Simulation summary

Crystal & Symmetry & Case & Functional & Remark & Result & expt. \\
\hline
Co-Ni-Cu compound CoNiCu$_{3}$ & R3m & (11$\bar{2}$0)-oriented surface, 5.0 Å thick film & r²SCAN+rVV10 & - & WF 4.44 eV & - \\
Ruddlesden–Popper K$_{2}$NiF$_{4}$ & - & - & PBEsol & not the ground state & maximum site-projected spin moment 1.652 μ_B & ordered moment 2 μB (K2NiF4 type, for Ni) \\
Fe-Pt-Pd compound Fe$_{4}$Pt$_{3}$Pd$_{2}$ & C2/m & (100)-oriented surface, 8.0 Å thick film & vdW-DF-cx & doubtful: it includes the strain energy of another functional's geometry & surface formation energy 2.49 J/m2 & - \\
potassium palladium oxide (K$_{2}$PdO$_{2}$) & Cmc2$_{1}$ & neutral V$_\text{O}$ (7-fold site), supercell size: 30 atoms & r²SCAN & - & calculated maximum bandgap in the neighbourhood of the Fermi energy 1.411 eV; calculated HOMO-LUMO energy gap ΔE$_{HL}$ 1.411 eV & - \\